First-principles data

## Sr$_2$CoO$_3$ (Immm)
DFT-HSE06 results
computed band gap: 2.31 eV

## LiCu2Ge (Fm-3m)
DFT-r2SCAN results
computed band gap: 0.00 eV